Computed values

monoclinic ZrO2 [P21/c], Cl on O's site next to Ge on Zr's site, charge 0, spin 1/2, on the O site with 3 Zr at a mean 2.09 Å, about C1 symmetry, nucleus: Zr with 6 O at 2.05 to 2.24 Å and 1 Cl at 2.44 Å, 4.57 Å from the atom with the most spin by r²SCAN on HSE06 geometries (remark: this charge is never the stable one; the isotropic part is numerically unsure by about 3 MHz; the isotropic part lacks core polarization; in a test radical the isotropic part was over 25% off the all-electron value) -> ⁹¹Zr isotropic hyperfine coupling constant -8.91 MHz